Simulation summary

We ran r2SCAN+rVV10 on the (001) face of Cs<sub>8</sub>TlPb<sub>8</sub>Br<sub>23</sub> (Cm) (remark: perhaps lowered by a distortion) and found that its γ<sub>surf</sub> is 0.21 J/m^2.
When LaBiO<sub>4</sub> (P2<sub>1</sub>) is calculated with HSE06, the theoretical minimum direct energy gap is 2.29 eV.